Calculated properties

Task: estimate the PBEsol result for monoclinic KLiTe2Zn [C2/m, no. 12] (remark: without LO-TO splitting).
Answer: highest-frequency Γ mode without LO–TO splitting 360 cm⁻¹

Task: estimate the HSE06 result for a neutral vacancy on the gallium sublattice (V_Ga) in tetragonal Al5Ga2InN8 [P-4m2, no. 115] (32-site supercell).
Answer: calculated largest energy gap near the Fermi level 1.580 eV, calculated energy separation between the highest filled and lowest empty states 1.184 eV, total spin magnetic moment of the cell 3 Bohr magnetons and max. atomic spin moment ms 0.620 Bohr magnetons

Q: What does vdW-DF2 give for tetragonal BaNb7O9 [P4/mmm, no. 123]?
A: The electronic density of states near the Fermi level (within about 0.4 eV) is 0.307 states/eV per atom.

Task: estimate the PBEsol result for cubic CoRhTaZn(110) surface [F-43m, no. 216] (t_film = 8.5 Å).
Answer: work function Φ 4.68 eV

Q: What does PBEsol+SOC give for monoclinic Au6Mn2Pd3(001) surface [C2/m, no. 12] (t_film = 9.8 Å)?
A: The net magnetic moment μ is 0.84 μB/atom.

Q: What does PBEsol+SOC give for molybdenum on the tellurium site (Mo_Te) in α-tellurium dioxide (25% Mo substitution)?
A: The total spin magnetic moment of the cell is 1.99 Bohr magnetons, the max. atomic spin moment ms is 1.509 Bohr magnetons and the largest magnitude of the atomic orbital moment μL is 0.069 Bohr magnetons.

Task: estimate the r2SCAN result for Sc3Pd2Ga4 [P-6].
Answer: formation enthalpy -0.84 eV per atom

Q: What does HSEsol give for LaCrS3 [Pnma]?
A: The net magnetic moment μ is 0.60 μB/atom.

Q: What does r2SCAN give for the (100) surface of ZrNi2Al5 [I4/mmm] (4.0 Å film)?
A: The γ_surf is 1.94 J m-2.

Q: What does PET-OMat-S (machine-learned potential) give for orthorhombic InSn5 [Cmmm, no. 65] (remark: doubtful: it relaxed to a cell whose proportions differ from the given one's by over 8%)?
A: The volume is 27.7 Å³ per atom.

Task: estimate the PET-OMAD-S+D3(BJ) (machine-learned potential) result for orthorhombic Al2NP [Pmc21, no. 26].
Answer: θD from elastic constants 641.4 K

Q: What does HSE06 give for the (001) surface of AgCu3In [P-1] (6.1 Å film) (remark: doubtful: it includes the strain energy of another functional's geometry)?
A: The γ_surf is 0.96 J m-2.

Task: estimate the rVV10 result for zirconium on the niobium site (Zr_Nb) (site 2 of 2) in trigonal MnNb2S4Se2 [P3m1, no. 156] (on 1 of 8 sublattice sites) (remark: not the ground state).
Answer: lattice parameter a 3.416 Å, unit-cell parameter c 18.75 Å, mean dopant-site bond length (CN = 6) 2.576 Å and per-atom volume change ΔV/V0 1.357 %

Task: estimate the r2SCAN+D3(BJ)-ATM result for a neutral F vacancy (5-fold site) in Rb2GeF6 [P63mc] (36-atom cell).
Answer: total spin magnetic moment of the cell 1 Bohr magnetons and max. atomic spin moment ms 0.166 Bohr magnetons

Q: What does r2SCAN give for monoclinic Cd4HgS3Te3Zn [Cm, no. 8] (remark: doubtful: the gap is so narrow that the bands may be inverted)?
A: The mh* (harmonic average over directions) is 0.182 m₀.

Q: What does HSEsol give for monoclinic PPd8Si2(110) surface [C2/m, no. 12] (t_film = 11.6 Å)?
A: The calculated electronic band gap is 0.00 eV.

Q: What does HSE06 give for a neutral vacancy on the fluorine sublattice (v_F) in trigonal BaF6V2 [P-31m, no. 162] (27-atom supercell, referenced to the pure elements) (remark: not the ground state; doubtful: it includes the strain energy of another functional's geometry)?
A: The formation enthalpy is 6.12 eV.

Task: estimate the HSE06 result for TeSO4 [Ima2].
Answer: calculated electronic band gap 4.36 eV

Task: estimate the PBEsol result for a neutral Cu vacancy (site 2 of 3) in Cu3Si [C2/m] (32-atom cell).
Answer: electronic density of states near the Fermi level (within about 0.4 eV) 0.318 states/eV per atom

Task: estimate the HSE06 result for tetragonal CaIrNiP2(100) surface [I-4m2, no. 119] (t_film = 5.9 Å).
Answer: electronic density of states near the Fermi level (within about 0.2 eV) 0.288 states/eV per atom

Q: What does PBEsol give for tetragonal GaGe2Sb(110) surface [I-42d, no. 122] (t_film = 8.4 Å)?
A: The γ_surf is 0.77 J m-2.

Q: What does AM05 give for Au5AgSi [P4/mmm]?
A: The electronic density of states near the Fermi level (within about 0.4 eV) is 0.304 states/eV per atom.

Task: estimate the r2SCAN result for monoclinic Cd2Pb8S3Se6Te [Pm, no. 6] (remark: doubtful: it includes the strain energy of another functional's geometry).
Answer: formation enthalpy -0.63 eV per atom

Task: estimate the r2SCAN result for ZnAl2SnO6 [R3].
Answer: lattice parameter a 5.023 Å and unit-cell parameter c 13.37 Å